Computed values

crystal	case	method	remark	thermodynamic threshold energy at 0 K [eV]
gas-phase dissociative electron attachment e⁻ + ScEt2(OH) → ScEt(OH) + C2H5⁻	-	CCSD(T)//ωB97X-D3(BJ)	not checked against measurements	3.16
gas-phase ion-pair formation e⁻ + Mg(OH)(Me-amd) → Mg(Me-amd)⁺ + OH⁻ + e⁻	Me-amd: N,N'-dimethylacetamidinato	B2GP-PLYP-D3(BJ)//ωB97X-D3(BJ)	not checked against measurements	8.93
gas-phase dissociative ionization e⁻ + SnHEt3 → SnHEt2 + C2H5⁺ + 2 e⁻	-	CCSD(T)//ωB97X-D3(BJ)	not checked against measurements	10.89
gas-phase dissociative electron attachment e⁻ + Pt(MeCp)HMe2 → Pt(MeCp)Me2 + H⁻	-	B2GP-PLYP-D3(BJ)//ωB97X-D3(BJ)	not checked against measurements	2.36
gas-phase dissociative ionization e⁻ + InMe3(SMe2) → InMe2(SMe2) + CH3⁺ + 2 e⁻	-	CCSD(T)//ωB97X-D3(BJ)	not checked against measurements	12.63
gas-phase dissociative electron attachment e⁻ + ZrCpBr2 → ZrCpBr⁻ + Br	-	CCSD(T)//ωB97X-D3(BJ)	not checked against measurements; a ground state's spin is unsure	3.62
ScCl₂⁺ + tBu + 2 e⁻ dissociative-ionization channel of e⁻ + Sc(tBu)Cl₂ in the gas phase	-	PBE0-D3(BJ)//ωB97X-D3(BJ)	not checked against measurements	9.63
the gas-phase dissociative ionization e⁻ + MoCl5(OSiMe3) → MoCl5 + OSiMe3⁺ (rearranged) + 2 e⁻	-	ωB97M-V//ωB97X-D3(BJ)	not checked against measurements	8.26